hybrid DFT (HSE06) predicts that ordered SrBr$_{1.5}$Cl$_{0.5}$ [Pn$\bar{3}$m, No. 224] has a computed E$_{g}$ (direct) of 5.62 eV.
DFT (r2SCAN) gives NaCl-type thallous iodide a computed E$_{g}$ (direct) of 2.47 eV. As measured, TlI (Cmcm) has a band gap of 2.79 eV.
hybrid DFT (HSE06) gives LiAlTiO4 [P4122] a computed E$_{g}$ (direct) of 4.75 eV.
HSE06+D3 gives Tl$_{2}$CuGaO$_{3}$ [Cm, No. 8] a computed E$_{g}$ (direct) of 2.51 eV, a density ρ of 8.41 g/cm³ and an energy above the lowest-energy combination of other phases of 90 meV per atom.
DFT (r2SCAN) gives parascandolaite (potassium magnesium trifluoride) a computed E$_{g}$ (direct) of 8.66 eV.
hybrid DFT (HSE06) gives B1 calcium polonide a computed E$_{g}$ (direct) of 2.48 eV.